First-principles data

compound & case & theory & remark & result \\
\hline
unsupported (101) nanosheet comprising 6 cationic layers of t-HfO$_2$ (P42/nmc) & indexed on a 3.6 × 3.6 × 5.2 Å cell, 1×2 cell, bare, doped with 2 La for Hf and 1 O vacancy per 89 Å² cell, dopants in the middle layers & r²SCAN+rVV10 & not checked against measurements; the doped film is only metastable & average bond-vector change from doping in the 1-from-surface cation layer, both-face mean 0.14 Å; average bond-vector change from doping in the 2-from-surface cation layer, both-face mean 0.17 Å; average bond-vector change from doping in the 3-from-surface cation layer, both-face mean 0.36 Å \\
clean TiN(100) slab & C atom (bonded to 3 H and N) of intact adsorbed HNEtMe, coverage 0.86 per nm² & r²SCAN ΔSCF on r²SCAN+rVV10 geometries & not checked against measurements; the hole is probably overscreened in this small cell & core-level C 1s binding-energy shift (relative to C bonded to 3 H and N in gaseous HNEtMe, after adding the adsorbate-free surface's work function) -1.45 eV; final-state (screening) part of the C 1s shift (relative to C bonded to 3 H and N in gaseous HNEtMe, after adding the adsorbate-free surface's work function) -2.26 eV \\
atomic H adsorbed on Si-terminated PtSi(011) (axes b < a < c) precovered with 10.1 Si per nm² & 1.58 nm² cell & optB88-vdW//rev-vdW-DF2 & the same calculation in rev-vdW-DF2 missed its lab check on clean surfaces & formation energy w.r.t. H$_2$ gas -0.48 eV; adsorption energy difference from the bare surface (positive if weaker) 0.15 eV \\
GaSb (space group F-43m) doped with C to 1.1×10²¹ cm⁻³ (6.25% substitution of Sb) & periodic array of neutral dopants, at the undoped r2SCAN+rVV10 lattice & r²SCAN & not checked against measurements & computed ΔE$_g$ from dopant-induced strain only 0.366 eV \\